Simulation summary

Within r2SCAN, MgAu2Zn2 in I4/mmm is found to have an energy width ΔE of the hyperbolic window of 0.00 eV and an average interband dielectric loss factor ε″ over the 800–2500 nm band of 42.